Calculated properties

formula	symmetry	method	result
In2MgPd4Si	P4/mmm	r2SCAN	density 9.24 g/cm³; energy above competing phases 74 meV/atom; cohesive energy 4.03 eV/atom; states at Fermi level 0.32 per eV per atom
CaCo2NaO4	P2/m	r2SCAN	formation energy -1.8 eV/atom